DFT results

Cs4HTeCl in I4mm was studied in r2SCAN+rVV10, where its calculated VBM–CBM gap equals 2.26 eV.
TlTa₃O₆(SeO₃)₂ in P3̄m1 was studied in HSE06, where its calculated VBM–CBM gap equals 4.19 eV.
Within HSE06, ErNbO₄ in C2/c (remark: 4f levels left out) is found to have a calculated VBM–CBM gap of 5.23 eV.
Within HSE06, C10H12CoN2O8S2 in C2/c is found to have a calculated VBM–CBM gap of 4.14 eV.
Within r2SCAN+rVV10, Ni₃Bi₂Te₂ in C2/m is found to have a calculated VBM–CBM gap of 0.00 eV.
KNa₂Sb in Fm3̄m was studied in HSE06, where its calculated VBM–CBM gap equals 1.50 eV. In experiments on it, the band gap is 1.0 eV (cubic, AlCu2Mn type, p-type).
Within HSE06, TlPd₂S₃ in P3̄m1 is found to have a calculated VBM–CBM gap of 1.09 eV.
C₁₁H₁₂N₂O₃S in P1̄ was studied in HSE06, where its calculated VBM–CBM gap equals 3.66 eV.
Within HSE06, CsK₅O₂I₂ in Cmmm is found to have a calculated VBM–CBM gap of 2.05 eV.
Within HSE06, CaMnPH in P4/nmm is found to have a calculated VBM–CBM gap of 1.32 eV.
Within HSE06, ZnVO3 in P-1 is found to have a calculated VBM–CBM gap of 3.03 eV.
LuAgSe₂ in P3̄m1 was studied in HSE06, where its calculated VBM–CBM gap equals 2.04 eV.
tungsten bronze K₂LaTa₅O₁₅ was studied in HSE06, where its calculated VBM–CBM gap equals 4.07 eV.
Within HSE06, K3Ho(PO4)2 in P21/m (remark: 4f levels left out) is found to have a calculated VBM–CBM gap of 7.04 eV.
CuZn2F6 in P42/mnm was studied in r2SCAN, where its calculated VBM–CBM gap equals 1.11 eV.
TlErS₂ in R3̄m was studied in HSE06 (remark: 4f levels left out), where its calculated VBM–CBM gap equals 1.92 eV.
Within HSE06, C₂H₁₄F₄N₂O₂V in P1̄ is found to have a calculated VBM–CBM gap of 4.44 eV.
K4GeO3(NH2)2 in P21/c was studied in HSE06, where its calculated VBM–CBM gap equals 4.03 eV.
CuZnBr₄ in I4̄ was studied in HSE06, where its calculated VBM–CBM gap equals 1.86 eV.
K₄CaSi₃O₉ in Ama2 was studied in HSE06, where its calculated VBM–CBM gap equals 5.98 eV.
Cu₃POSe₃ in Cm was studied in HSE06, where its calculated VBM–CBM gap equals 1.27 eV.
C10H12ClF6N4OPPtS in P-1 was studied in r2SCAN+rVV10, where its calculated VBM–CBM gap equals 2.60 eV.
Hg₂Cd₂ZnTe₅ in I4̄m2 was studied in GW (G₀W₀@r2SCAN), where its calculated VBM–CBM gap equals 0.89 eV.
Within HSE06, KYO₂ in R3̄m is found to have a calculated VBM–CBM gap of 5.62 eV.